Crystal & Space group & System & Functional & Remark & Result \\
\hline
hexagonal AlN & #186 & wurtzite structure, under a constant hydrostatic pressure of 8 GPa, in tension along [0001], other stresses relaxed, stress and strain counted from the hydrostatic state & HSE06 on r²SCAN geometries & not checked against measurements & ideal tensile strength (estimated at r2SCAN's peak strain) 52.7 GPa \\
GaAs & #216 & ordered B-for-Ga substitution (1 per 8 Ga sites), neutral Ga7BAs8 cell of symmetry F-43m, in tension along [111], other stresses relaxed & HSE06 on r²SCAN geometries & not checked against measurements; a rough estimate, from a coarse k-mesh; earlier instabilities weren't tested & ideal tensile strength (estimated at r2SCAN's peak strain) 10.2 GPa \\
HfO2 & P21/c & baddeleyite structure, axes a < b < c, β = 100°, in tension along [100], other stresses relaxed & PBEsol & the same calculation in r2SCAN missed its lab check; the crystal gives way abruptly & ideal tensile strength (first peak of the true stress) 28.0 GPa \\
trigonal SiO$_2$ & #152 & α-quartz structure, in tension along [10-1-1], other stresses relaxed & PBEsol & the same calculation in r2SCAN missed its lab check; the functionals may not fail in the same way; the indices depend on the axes' setting, which may be turned 180° about c from the usual one & ideal tensile strength (first peak of the true stress) 3.83 GPa \\
hexagonal GaN & #186 & wurtzite structure, in tension along [10-11], other stresses relaxed & r²SCAN & this method missed its lab check & ideal tensile strength (first peak of the true stress) 36.7 GPa; ratio of the ideal strength to the Young's modulus 0.142 \\
cubic Ta & #229 & under a constant hydrostatic tension of 2 GPa, in tension along [111], other stresses relaxed, stress and strain counted from the hydrostatic state & RPBE & not checked against measurements; in r2SCAN an instability sets in before the peak & ideal tensile strength (first peak of the true stress) 25.7 GPa; engineering tensile strain at the peak stress 37.5 % \\
NbN & Fm-3m & in tension along [111], other stresses relaxed & PBEsol & the same calculation in r2SCAN missed its lab check; in r2SCAN the structure is unstable, or nearly so, even before it's strained; another distortion may set in much earlier; earlier instabilities weren't tested & ideal tensile strength (first peak of the true stress) 102.3 GPa \\
tetragonal MoSi$_2$ & #139 & C11b structure, under a constant hydrostatic tension of 2 GPa, in tension along [100], other stresses relaxed, stress and strain counted from the hydrostatic state & r²SCAN & not checked against measurements; in r2SCAN an instability sets in before the peak & ideal tensile strength (first peak of the true stress) 39.4 GPa; engineering tensile strain at the peak stress 16.6 % \\
tetragonal WSi$_2$ & #139 & C11b structure, under a constant hydrostatic pressure of 8 GPa, in tension along [001], other stresses relaxed, stress and strain counted from the hydrostatic state & RPBE & not checked against measurements; in r2SCAN an instability sets in before the peak & ideal tensile strength (first peak of the true stress) 40.2 GPa; engineering tensile strain at the peak stress 20 % \\
rhombohedral LiNbO$_3$ & #161 & LiNbO3-type structure, in tension along [2-1-13], other stresses relaxed & PBEsol & the same calculation in r2SCAN missed its lab check & ideal tensile strength (first peak of the true stress) 9.80 GPa \\
interstitial B at the Σ5 (310)[001] symmetric tilt grain boundary in bcc Mo & - & one B atom per 0.31 nm² of boundary, pulled along its normal at 0 K with the lateral lattice held, 52-site bicrystal 5.2 Å across at its narrowest with boundaries 13 Å apart & r²SCAN & not checked against measurements; usually a few % past an instability & ideal tensile strength (the highest normal stress) 31.4 GPa \\
C & P63/mmc & graphitic structure, in tension along [10-10], other stresses relaxed & r²SCAN+rVV10 & this method missed its lab check & ideal tensile strength (first peak of the true stress) 106.9 GPa; ratio of the ideal strength to the Young's modulus 0.099 \\
Si & #227 & ordered O-for-Si substitution (1 per 16 Si sites), neutral Si15O cell of symmetry Imm2, in tension along [111], other stresses relaxed & r²SCAN & not checked against measurements; the cell distorts with no load, and only one orientation of that was followed; earlier instabilities weren't tested & ideal tensile strength (first peak of the true stress) 17.5 GPa; engineering tensile strain at the peak stress 17.5 %; change in the ideal tensile strength from the pure host's -18.2 % \\
Fe & Im-3m & in tension along [111], other stresses relaxed & r²SCAN & the same calculation in PBEsol missed its lab check; functionals differ widely for this metal; in PBEsol an instability sets in before the peak & ideal tensile strength (first peak of the true stress) 24.9 GPa \\
InP & #216 & ordered C-for-P substitution (1 per 8 P sites), neutral In8P7C cell of symmetry F-43m, in tension along [111], other stresses relaxed & RPBE & not checked against measurements; earlier instabilities weren't tested & ideal tensile strength (first peak of the true stress) 8.97 GPa; engineering tensile strain at the peak stress 13.4 %; change in the ideal tensile strength from the pure host's -3.5 % \\
hexagonal TaN & #187 & WC-type structure, under a constant hydrostatic pressure of 8 GPa, in tension along [0001], other stresses relaxed, stress and strain counted from the hydrostatic state & PBEsol & not checked against measurements; in r2SCAN an instability sets in before the peak & ideal tensile strength (first peak of the true stress) 128.4 GPa; engineering tensile strain at the peak stress 32.5 % \\
hexagonal Si$_3$N$_4$ & #176 & β-Si3N4-type structure, in tension along [10-11], other stresses relaxed & PBEsol & the same calculation in r2SCAN missed its lab check; the crystal gives way abruptly & ideal tensile strength (first peak of the true stress) 61.6 GPa \\
monoclinic Ga$_2$O$_3$ & #12 & β-gallia-type structure, axes b < c < a, β = 104°, in tension along [010], other stresses relaxed & PBEsol & the same calculation in r2SCAN missed its lab check; in r2SCAN an instability sets in before the peak & ideal tensile strength (first peak of the true stress) 23.0 GPa \\
Σ3 (111)[1-10] symmetric tilt grain boundary in fcc Ir & - & pulled along its normal at 0 K with the lateral lattice held, 12-site bicrystal 2.7 Å across at its narrowest with boundaries 13 Å apart, 450 eV cutoff & RPBE & not checked against measurements; usually a few % past an instability & ideal tensile strength (the highest normal stress) 42.3 GPa \\
cubic TiN & #225 & under a constant hydrostatic tension of 2 GPa, in tension along [111], other stresses relaxed, stress and strain counted from the hydrostatic state & PBEsol & not checked against measurements; in r2SCAN an instability sets in before the peak & ideal tensile strength (first peak of the true stress) 106.9 GPa; engineering tensile strain at the peak stress 42.5 % \\
Σ3 (111)[1-10] symmetric tilt grain boundary in bcc W & - & pulled along its normal at 0 K with the lateral lattice held, 30-site bicrystal 4.5 Å across at its narrowest with boundaries 14 Å apart, 450 eV cutoff & RPBE & not checked against measurements; usually a few % past an instability & ideal tensile strength (the highest normal stress) 41.9 GPa \\
Te solute occupying a host-atom site in the Σ5 (210)/[001] symmetric tilt GB of fcc Cu & - & one Te atom per 0.14 nm² of boundary, pulled along its normal at 0 K with the lateral lattice held, 30-site bicrystal 3.6 Å across at its narrowest with boundaries 12 Å apart & PBEsol & not checked against measurements; usually a few % past an instability & ideal tensile strength (the highest normal stress) 12.0 GPa \\
cubic Rh & #225 & in tension along [100], other stresses relaxed & r²SCAN & this method missed its lab check; run without spin, though a magnetic state lies lower at the highest stress; in r2SCAN an instability sets in before the peak & ideal tensile strength (first peak of the true stress) 36.5 GPa; ratio of the ideal strength to the Young's modulus 0.110 \\
cubic Al & #225 & in tension along [221], other stresses relaxed & PBEsol & the same calculation in r2SCAN missed its lab check & ideal tensile strength (first peak of the true stress) 5.79 GPa \\